Calculated properties

crystal; space group; theory; computed smallest direct gap [eV]; experiment
aluminum sulfide; I41md; PBEsol; 2.987; Al2S3 (α, P61): band gap 4.1 eV (300 K)